Computed values

- gaseous Ni(CO)3(PH3)⁻, doublet, in loosely held pieces, anion of: tricarbonyl(phosphine)nickel: ωB97X-D3(BJ) zero-point energy 1.323 eV
- Ga grain-boundary diffusion in fcc Al along the Σ5 (210)[001] symmetric tilt boundary: DFT-PBEsol (remark: the same calculation in r2SCAN missed its lab check) activation energy including any defect formation (along [001]) 0.54 eV, activation energy including any defect formation (along [1-20]) 0.80 eV
- polar orthorhombic (Pca21) Hf0.75Zr0.25O2 with Sc on 6.25% of the cation sites and compensating vacancies on 1.56% of the O sites, stress-free, one quasi-random Hf23Zr7Sc2O63 cell, single domain, axis 1 the long one and 3 along the polarization as counted from fluorite: DFT-HSE06 (remark: not checked against measurements) piezoelectric constant e33 -1.15 C/m², piezoelectric constant e31 -1.63 C/m², piezoelectric constant e32 -1.36 C/m², piezoelectric constant e15 -0.26 C/m², piezoelectric constant e24 0.55 C/m²
- alpha-quartz SiO2 [P3221], Ge on Si's site next to a vacancy of O, charge +2, atom: Ge with 3 O at 1.67 to 1.69 Å, part of the defect: HSE06 ΔSCF on r2SCAN geometries (remark: such values missed their lab check; an unsure alignment) core-level Ge 2p binding-energy shift (relative to Ge on Si's site at charge 0) 3.13 eV
- oxygen vacancy in a TiN(001)/a-Al2O3/TiN(001) electrode stack, interface #1, 7.1 Å from the electrode's outermost atomic layer, in amorphous Al2O3, CN = 3 (Al), 8.6×10¹³/cm²: DFT-r2SCAN (remark: one site in one model; includes a wider rearrangement of the stack; not checked against measurements) formation energy at the electrode's Fermi level (against O2 molecules) 5.22 eV, scavenging energy to move this site's O into the electrode (negative if favourable) (on an inner site of the electrode's N, which is pushed towards the interface or into it) 5.92 eV, scavenging energy to move this site's O into the electrode (negative if favourable) (in a vacancy of N that the electrode already has) 0.62 eV, energy to move this site's O to the nearer interface (negative if favourable) 0.02 eV
- non-crystalline Al2O3 carrying 7.2 OH per nm² of surface, C atom (bonded to 2 F, and to O and Al of the surface) of intact adsorbed CF2, adsorbed at a surface density of 0.90 × 10¹⁴ per cm²: r2SCAN on r2SCAN+rVV10 geometries (remark: one small patch, and a learned potential made the glass; the surface is metastable, as it has a lower form; at best metastable, as a reacted form is lower; a bond of the surface opens) Bader charge of C (ground state) 1.17 e, Bader charge of C (with the core hole, counting its charge) 0.58 e, adsorbate's gain of Bader electrons with the core hole (which overstates the charge transfer) 0.77
- amorphous indium gallium zinc oxide with an atomic ratio of In:Ga:Zn = 2:1:1, O atom (bonded to 3 In and 1 Zn at 2.04 to 2.11 Å), non-defective cell, melt-quench realization 7: DFT-r2SCAN (remark: such values missed their lab check; a learned potential made the glass) quadrupole coupling C_Q of ¹⁷O -3.09 MHz, field-gradient asymmetry η 0.33
- amorphous In-Zn oxide (In:Zn = 1:2), Zn atom (bonded to 4 O; 3.86 Å from the defect) at an O vacancy (charge 0; the missing O was bonded to 2 In and 2 Zn; nearest metals In at 2.0 Å, Zn at 2.0 Å, Zn at 2.1 Å, In at 2.4 Å and Zn at 3.4 Å): DFT-r2SCAN (remark: not checked against measurements; a learned potential made the glass; it may ionize in a larger cell; with the core hole its sign may differ) initial-state Zn 1s binding-energy shift (relative to its element's mean in the defect-free film) -0.06 eV, initial-state Zn 1s binding-energy shift (relative to the same atom without the defect) 0.07 eV
- the first transition state in the aqueous cleavage of the Si-O bond of Si(OH)3-OSiF3 (a cluster model of SiO2) by HF, 3 further explicit waters, etchant at 1 mol/L, associative path; at this point: Si-F forms and 2 H transfers: ωB97M-V/SMD//B3LYP-D4 Si-O Wiberg bond order (bond to the leaving group) 0.59, intrinsic atomic orbital charge on the central Si 1.93 e, intrinsic atomic orbital charge on the leaving O -1.02 e, Si-F Wiberg bond order (forming bond) 0.18
- Al(CH3)2 adsorbed on the Al/Co termination of CoAl(110): r2SCAN+rVV10//rev-vdW-DF2 (remark: the same calculation in rev-vdW-DF2 missed its lab check; some starts fell apart, so it may be short-lived; the slab's lower magnetic state isn't used) formation energy (against Al(s), CH4(g) and H2(g)) -0.03 eV
- Zn/Sb co-substituted rutile TiO2 (1 Zn and 2 Sb per 8 f.u., each replacing one Ti), lowest-energy ordering found, stress-free Imm2 structure, ideal rutile setting with a ≤ b: DFT-PBEsol (remark: not checked against measurements; its symmetry isn't settled; one mode may be slightly unstable; undoped rutile TiO2 comes out much too soft; includes local shifts around the defects) mean polar displacement of Ti along a 0.000 Å, mean polar displacement of Ti along b 0.000 Å, mean polar displacement of Ti along c 0.034 Å
- amorphous In-Ga oxide (In:Ga = 1:1), O atom (neighbours Ga at 1.88 Å (which has 4 O), In at 2.22 Å (5 O), In at 2.23 Å (6 O), In at 2.37 Å (6 O); 3.46 Å from the defect) at an O vacancy (charge +1; the missing O was bonded to 2 In and 1 Ga; nearest metals In at 1.9 Å, In at 2.0 Å, Ga at 2.3 Å, Ga at 3.6 Å and Ga at 3.6 Å): LAK on r2SCAN geometries (remark: a learned potential made the glass; this form is never the stable one in HSE06) net s spin on the atom (in its PAW sphere) 0.005 electrons, net p spin on the atom (in its PAW sphere) 0.043 electrons